Simulation summary

r²SCAN on HSE06 geometries predicts that a Sr dopant on an Al site in wurtzite AlN (charge +2, spin 3/2, about Cs symmetry, nucleus: Al with 4 N at 1.85 to 1.94 Å, 1.94 Å from the atom with the most spin, mean of 2 alike) (remark: the ground state is unsure) has a ²⁷Al quadrupolar coupling constant of 9.04 MHz and a Voronoi spin population of the atom of -0.003 electrons.

r²SCAN on HSE06 geometries gives N on O's site next to Si on Al's site in α-Al2O3 [R-3c] (charge +1, spin 1/2, about C1 symmetry, nucleus: Al with 5 O at 1.82 to 1.99 Å and 1 N at 2.16 Å, 2.16 Å from the atom with the most spin) a ²⁷Al quadrupolar coupling constant of 3.70 MHz and a Voronoi spin population of the atom of 0.013 electrons.